First-principles data

Compound; System; Functional; Remark; Result
half-Heusler TiNiSi; -; PBEsol; doubtful; "direction-averaged optical dielectric constant 21.30; orientation-averaged phonon thermal conductivity at 300 K 36.94 W/m-K; average κ_L at 300 K (isotopically pure) 42.25 W/m-K; static refractive index n(0) averaged over directions 4.615"
rocksalt CaS; under 2 GPa; LDA; -; "direction-averaged optical dielectric constant 5.490; static refractive index n(0) averaged over directions 2.343; Δn (n_e − n_o) 0.000"